Calculated properties

r2SCAN+rVV10 predicts that the etch step (*Si)SiF3 + HF(g) + NH3(g) → *SiH + NH3(g) + SiF4(g) (HF breaking the last Si-Si back bond, with NH3 as the proton's relay; once the site has reacted with 2 HF) on Si(111) with every top Si atom bearing a single H (1.15 nm² surface cell) has a change in zero-point energy from the adsorbed state to the transition state of 0.08 eV, a difference in zero-point vibrational energy between the transition state and the separated reactants of 0.24 eV, a ZPE correction to the co-adsorption energy of the two molecules in the pre-reaction state of 0.15 eV and a zero-point energy correction to the reaction energy, from separated reactants to separated products of 0.02 eV.
DFT-HSE06 gives Hf_Se point defect in suspended monolayer 2H-WSe2 a favoured charge state q for E_F in the middle of the gap of 0.00 e, a q_max (stable charge states) of 1 e and a lowest accessible stable charge state q of 0.00 e.
HSE06 ΔSCF on r2SCAN geometries gives a Mg(Si) center in α-quartz SiO2 in P3_221 (charge -2, atom: Si with 4 O at 1.55 to 1.65 Å, 3.1 Å from the defect) (remark: such values missed their lab check; the frozen core may make Si's shifts 10 to 20% too large) an E_B(Si 2p) − E_B(Si 2p, perfect crystal) of -2.64 eV.
r2SCAN+rVV10 predicts that the band of the bend of OH bonded to Ga (mixed with the bend of OH bonded to two Ga; the 3rd highest in wavenumber of 4 such; one mode per cell) on hydroxylated β-Ga2O3(010) (5.8 terminal OH/nm², 5.8 bridging OH/nm²) (cell area 1.4 nm²) (remark: not checked against measurements; noisy force constants) has an IR band intensity per simulation cell (electric field along the surface normal) of 23 km/mol.
r2SCAN + harmonic transition-state theory gives a regular Si-Si bond near the Si(001)/SiO2 interface (nitrided SiO2) (1.2 Å into the Si from interface 1, total charge 0, reaction: Si-Si + NH3 → Si-NH2 + H-Si) (remark: one path at one site in one model; only H's modes are counted; no tunnelling; not checked against measurements) a deuterium kinetic isotope effect (k_H/k_D) on the forward rate constant at 125 °C of 5.4, a deuterium kinetic isotope effect (k_H/k_D) on the forward rate constant at 400 °C of 2.8, a reverse-rate isotope ratio, H over D, at T = 125 °C of 2.0 and a reverse-rate isotope ratio, H over D, at T = 400 °C of 1.6.
scalar-relativistic PBE0 predicts that an isolated pair of neutral Ar and Ge atoms (lowest electronic state found, head-on collision, by centre-of-mass energy) (remark: not checked against measurements) has a turning-point distance for a collision energy of 1 eV of 2.153 angstrom, a turning-point distance for a collision energy of 3 eV of 1.884 angstrom, a turning-point distance for a collision energy of 10 eV of 1.577 angstrom, a turning-point distance for a collision energy of 30 eV of 1.302 angstrom, a turning-point distance for a collision energy of 100 eV of 1.000 angstrom and a turning-point distance for a collision energy of 300 eV of 0.736 angstrom.
binary-encounter-Bethe (BEB) theory on Hartree-Fock orbitals with an ωB97M-V threshold predicts that gaseous NEt2 (name: diethylaminyl radical) (remark: not checked against measurements) has an electron energy at the ionization cross section maximum of 78 eV.
DFT-PBEsol gives sphalerite-type Ga0.75Sc0.25N with In occupying 4.17% of the cation sublattice (fully relaxed, single Ga34Sc12In2N48 SQS) (remark: the same calculation in HSE06 missed its lab check) a calculated energy band gap (counting any defect levels) of 2.21 eV.
r2SCAN on r2SCAN+rVV10 geometries predicts that an F atom (in F4H2NW; bonded to W; accepting an H bond from N; one of 3 alike) of the adsorbed product of the step N-WF5* + NH3 → N-WF4(NH2)* + HF (earlier: WF6 binds at N-H and loses F as HF) on β-Si3N4(0001) with 6.0 NH2 and 6.0 NH per nm² (coverage 0.67 per nm²) (remark: the product may have lower forms) has an atoms-in-molecules (AIM) charge on F in the ground state of -0.68 e, a Bader charge on core-ionised F, counting the hole's positive charge of 0.01 e, a screening electrons gained by the adsorbate with the core hole (Bader count, which overstates charge transfer) of 0.22 and an initial-state F 1s CLS range over like atoms (max − min) of 0.55 eV.
r2SCAN+rVV10 predicts that wz-AlN:In,Lu with 8.33% In and 8.33% Lu as percentages of all cation sites (fully relaxed, single Al40In4Lu4N48 SQS) (remark: not checked against measurements) has an a-axis lattice parameter of 3.188 angstrom and a c-axis lattice constant of 5.078 angstrom.
HSE06 ΔSCF on r2SCAN+rVV10 geometries predicts that a Cl atom (bonded to Hf of the surface) of reacted MoO2Cl2 (split into ClMoO2 (on Hf and O) and Cl (on Hf)) on F/a-HfO2 at 6.7 F atoms nm⁻² (surface concentration Γ = 0.84 nm⁻²) (remark: not checked against measurements; one small patch, and a learned potential made the glass; the surface is metastable, as it has a lower form; other products may be lower) has a Cl 2p3/2 core-level shift with respect to Mo-bound Cl in gaseous MoO2Cl2 of -3.07 eV.
DFT-r2SCAN gives polar orthorhombic (Pca21) ZrO2 with Mg on 3.12% of the cation sites and compensating vacancies on 1.56% of the O sites ((001) film at +1% biaxial strain, one quasi-random Zr31MgO63 cell, single domain, axis 1 the long one and 3 along the polarization as counted from fluorite) (remark: not checked against measurements) a C11 of 278 GPa, a C22 of 361 GPa, a C33 of 361 GPa, a C23 of 113 GPa, a C13 of 79 GPa and a C12 of 94 GPa.